Calculated properties

compound & space group & functional & formation energy [eV atom⁻¹] \\
\hline
HfZrTiNiPd3As4 & Pm & DFT-r2SCAN & -0.83 \\
Pd₃ZnB & Cc, no. 9 & DFT-r2SCAN & -0.35 \\
LiAgSrCl₄ & Imma, no. 74 & r2SCAN+rVV10 & -1.97 \\
CaLaPdPt & Amm2 & DFT-r2SCAN & -0.97 \\
AgGa₄ & Imma, no. 74 & DFT-r2SCAN & 0.10 \\
RbLiCdCl₄ & P2₁/m, no. 11 & r2SCAN+rVV10 & -1.85 \\
CeHBr₂ & P6₃/mmc, no. 194 & r2SCAN+rVV10 & -1.74 \\
PaPu6O12 & R-3 & DFT-r2SCAN & -3.61 \\
Rb₃Pb₂PaS₆ & C2/m, no. 12 & r2SCAN+rVV10 & -1.41 \\
Sc₃Co₈Al & R3m, no. 160 & DFT-r2SCAN & -0.27 \\
CaTa₄Se₈ & R3̄m, no. 166 & DFT-r2SCAN & -1.02 \\
SrPt₅Ge₃ & Cmcm, no. 63 & DFT-r2SCAN & -0.66 \\
SrMgPd₂Zn & I4̄m2, no. 119 & DFT-r2SCAN & -0.58 \\
Mg₆CuZn & I4/mmm, no. 139 & DFT-r2SCAN & -0.02 \\
Na₂Tl₃OsO₆ & C2/m, no. 12 & DFT-r2SCAN & -1.18 \\
AgPbBr₄ & P2₁/c, no. 14 & r2SCAN+rVV10 & -0.62 \\
Bi₃PSe₃ & P2₁/m, no. 11 & r2SCAN+rVV10 & -0.24 \\
Cu2Fe3Sn(PO4)6 & P1 & r2SCAN+U & -2.04 \\
K4Np3PuS8 & R-3m & r2SCAN+rVV10 & -1.96 \\
TlAc₂PaS₆ & R3, no. 146 & r2SCAN+rVV10 & -1.92 \\
Rb₄CuHg₃F₁₂ & I4/mmm, no. 139 & DFT-r2SCAN & -2.21 \\
K11Cd2Sb5 & P-1 & r2SCAN+rVV10 & -0.57 \\
ordered Sr₀.₂₅Ca₀.₇₅Se & P4/mmm, no. 123 & r2SCAN+rVV10 & -2.33 \\
SrYCuS₃ & P2₁/m, no. 11 & DFT-r2SCAN & -1.93 \\